r2SCAN gives NbO7P2 [No. 4] an rms atomic displacement of niobium per Cartesian direction at 0 K of 0.034 angstrom, an rms atomic displacement of phosphorus per Cartesian direction at 0 K of 0.042 angstrom and an rms atomic displacement of oxygen per Cartesian direction at 0 K of 0.061 angstrom.
r²SCAN+rVV10 gives 197Au Mössbauer spectroscopy of gold indium selenide (AuIn2Se) [No. 36] a ΔEQ(Au) of 1.95 mm/s, a gold electric field gradient (Vzz) of 18.1 ×10²¹ V/m² and an Au quadrupolar asymmetry parameter ηQ of 0.29.
r²SCAN+U shifted to the HSE06 gap gives CeZr2MoO8 [Cmmm] a linear absorption coefficient (direct transitions, 589 nm) of 25 per μm.
r²SCAN+rVV10 predicts that Pbca HfO2(010) on Pm-3m TlCl(110) has a dipole-induced potential shift at the interface of 1.51 eV.
r2SCAN gives intermetallic Ca2Pd2Pt [No. 71] a platinum electric field gradient (Vzz) of 19.1 ×10²¹ V/m² and a Pt quadrupolar asymmetry parameter ηQ of 0.49.
r²SCAN with spin–orbit coupling gives intermetallic Pt2MnAl [No. 123] a Mn orbital moment for magnetization along the c axis of 0.024 μB and an orbital magnetic moment of manganese with spins along the a axis of 0.021 μB.
r²SCAN with spin–orbit coupling gives electrons in Bi4Te3Se3 [R3m] (remark: The undoped crystal's own electrons and holes change the coefficient by 10 μV/K or more up to 10¹⁹ per cm³ at 300 K, up to 10¹⁹ at 600 K and up to 10²⁰ at 900 K, and the second set's often at heavier doping and lower temperature too. Those values, of which some even have their sign reversed, hang on the gap, and on giving electrons and holes the same relaxation time. r2SCAN usually makes a gap too narrow. HSE06 gives these bands a gap of 0.17 eV) a Seebeck coefficient (1e+18 cm⁻³ doping, 600 K) of 21 μV/K and a Seebeck coefficient (1e+19 cm⁻³ doping, 600 K) of -49 μV/K.
HSE06 gives calcium cerium neptunium nitride (Ca3Ce2NpN6) [No. 12] a theoretical smallest direct gap of 1.62 eV.
r2SCAN gives CCa2Ge2Ir2 [No. 12] a magnitude of e²qQ/h at the Ir site of 131 MHz and a highest Ir NQR frequency of 72.2 MHz.
r²SCAN+rVV10 gives Ag (111)/AlPO4 (10−12) (remark: this method failed a lab check: a work of adhesion's change between two substrates) a W_sep of 0.35 J/m^2, a min(W_sep, 2γ_metal) of 0.35 J/m^2 and a wetting angle θ of 135 degrees.
r2SCAN predicts that intermetallic Mg2IrZn [No. 59] has an iridium electric field gradient (Vzz) of 5.12 ×10²¹ V/m² and an Ir quadrupolar asymmetry parameter ηQ of 0.94.
r2SCAN predicts that intermetallic HfIrPtZn [No. 119] has a magnitude of e²qQ/h at the Ir site of 159 MHz, a highest Ir NQR frequency of 79.3 MHz, a platinum electric field gradient (Vzz) of 13.2 ×10²¹ V/m² and a Pt quadrupolar asymmetry parameter ηQ of 0.00.
r²SCAN with spin–orbit coupling predicts that rubidium neodymium telluride (RbNdTe2) [No. 166] has an intrinsic carrier concentration ni at T = 600 K of 2.4e+14 cm⁻³.
r2SCAN gives AlIr2Mn2SiTi2 [No. 115] a magnitude of e²qQ/h at the Ir site of 141 MHz and a highest Ir NQR frequency of 71.2 MHz.
r2SCAN predicts that 197Au Mössbauer spectroscopy of intermetallic Cu4Au2Zn [No. 139] has a ΔEQ(Au) of 1.79 mm/s, a gold electric field gradient (Vzz) of 16.4 ×10²¹ V/m² and an Au quadrupolar asymmetry parameter ηQ of 0.41.
r2SCAN predicts that chromium platinum germanide (Cr2Pt9Ge) [No. 123] has a chromium electric field gradient (Vzz) of 0.06 ×10²¹ V/m², a Cr quadrupolar asymmetry parameter ηQ of 0.00, a magnitude of e²qQ/h at the Cr site of 0.203 MHz and a highest Cr NQR frequency of 0.101 MHz.
r2SCAN predicts that 193Ir Mössbauer spectroscopy of intermetallic Ca2Ir2Al3 [No. 12] has a ΔEQ(Ir) of -4.21 mm/s, an iridium electric field gradient (Vzz) of -26.8 ×10²¹ V/m² and an Ir quadrupolar asymmetry parameter ηQ of 0.35.
r²SCAN+rVV10 predicts that As4CdIn4S [No. 160] has a F_vib(200 K) of -2 meV atom⁻¹.
r2SCAN gives intermetallic Ca5Pt2Au [No. 140] a platinum electric field gradient (Vzz) of -18.7 ×10²¹ V/m², a Pt quadrupolar asymmetry parameter ηQ of 0.01, a gold electric field gradient (Vzz) of -11.7 ×10²¹ V/m², an Au quadrupolar asymmetry parameter ηQ of 0.00, a magnitude of e²qQ/h at the Au site of 155 MHz and a highest Au NQR frequency of 77.7 MHz.
r2SCAN predicts that TiRhIrCu [Pmmm] has an iridium electric field gradient (Vzz) of -13.6 ×10²¹ V/m², an Ir quadrupolar asymmetry parameter ηQ of 0.88, a magnitude of e²qQ/h at the Ir site of 269 MHz and a highest Ir NQR frequency of 151 MHz.
r²SCAN with spin–orbit coupling gives manganese iron nitride (Mn3FeN4) [No. 121] a Fe orbital moment for magnetization along the c axis of 0.024 μB and an orbital magnetic moment of iron with spins along the a axis of 0.025 μB.
r²SCAN with HSE06 band edges gives a copper interstitial in Au2O11Se4 [No. 15] (μi fixed by the host's decomposition phases) (remark: further charges may be stable) a defect formation energy at mid-gap of 1.52 eV.
r2SCAN gives Ca3IrN3 [P63/m] an iridium electric field gradient (Vzz) of -7.67 ×10²¹ V/m² and an Ir quadrupolar asymmetry parameter ηQ of 0.00.
r2SCAN predicts that La2Pt3GaGe4 [P-4m2] has a lanthanum electric field gradient (Vzz) of 4.22 ×10²¹ V/m².